DFT results

Compound; Symmetry; System; Functional; Remark; e²qQ/h for ⁶⁹Ga [MHz]; EFG asymmetry parameter η; net unpaired spin inside the atomic Voronoi polyhedron [electrons]; Spin-up minus spin-down p occupation in the atom's PAW sphere [electrons]; d contribution to the site's PAW-sphere spin magnetisation [electrons]
wurtzite GaN; P63mc; interstitial H, charge 0, spin 1/2, about C3v symmetry, nucleus: Ga with 4 N at 1.94 to 1.96 Å, 3.8 Å from the atom with the most spin, mean of 3 alike; HSE; this charge is never the stable one; 2.78; 0.17; 0.002; 0.001; 0.001